Computed values

| Compound | Case | Method | Remark | Thermodynamic transition level ε(+2/+1) referenced to the valence band maximum of monoclinic HfO<sub>2</sub> [eV] | Thermodynamic transition level ε(+2/0) referenced to the valence band maximum of monoclinic HfO<sub>2</sub> [eV] | Thermodynamic transition level ε(+1/0) referenced to the valence band maximum of monoclinic HfO<sub>2</sub> [eV] |
|---|---|---|---|---|---|---|
| O vacancy with added N near the interface of monoclinic HfO<sub>2</sub>(001) on amorphous SiO<sub>2</sub> | distance to interface 2 = 0.5 Å, in m-HfO<sub>2</sub> | r²SCAN | one site in one model; involves a charge at which the stack's own anions bond to each other; the same calculation in HSE06 missed its lab check | 0.30 | 0.20 | 0.10 |